{"compound": "AlBi3Fe2O9", "space_group": "Cmmm", "method": "DFT (r2SCAN)", "net spin moment [μB per atom]": 0.5}
{"compound": "CoO4SrY", "space_group": "Cmmm", "system": "Amm2 atomic arrangement with 67% mixed pairs", "method": "PW91", "net spin moment [μB per atom]": 0.0}
{"compound": "GeLa2Mn2O9", "space_group": "C2/m", "method": "PBE+U", "net spin moment [μB per atom]": 0.4}
{"compound": "Co3Pd", "space_group": "C2/m", "system": "biaxially strained by -0.75% in the (001) plane", "method": "DFT (PBEsol)", "net spin moment [μB per atom]": 1.4}